Computed values

L21 AuAgZn2 by HSE06 -> calculated bandgap 0.00 eV
CaGeTe2 (space group No. 166) by M06-2X -> calculated bandgap 4.19 eV
BaBi2Al2O7 (space group No. 155) by optB88-vdW -> calculated bandgap 3.48 eV
Hf4Ru3Zn (space group No. 123), at 6 GPa by r²SCAN+SOC -> calculated bandgap 0.00 eV
AuLi4 (space group I4/m) by WC -> calculated bandgap 0.00 eV
ScCrW4 (space group No. 8), at 3 GPa by HSE12 -> calculated bandgap 0.00 eV
Hf2Nb3MoN6 (space group No. 38), -2% isotropic strain within the (001) plane by HSE06 -> calculated bandgap 0.00 eV
Fe2Al3Ga (space group C2), on the lattice of Ru2Al3Ga by WC (remark: doubtful: the gap is so narrow that the bands may be crossed or inverted) -> calculated bandgap 0.10 eV